a search for hops corrected in HSE06 (with a learned potential, which alone relaxed some or all structures) run on BNbNi₂O₆ [Pnma] finished: HSE06 diffusion barrier for interstitial copper along the most favourable path = 0.885 eV
HSE06 (on a learned potential's structures, which DFT didn't relax again where its forces were small, with any size correction from that potential's own relaxations, and in HSE06's lattice) run on CaHfO₃ [R3c], ion: Cu, by: interstitial, directions: 1 finished: HSE06 diffusion barrier for interstitial copper along the most favourable path = 0.923 eV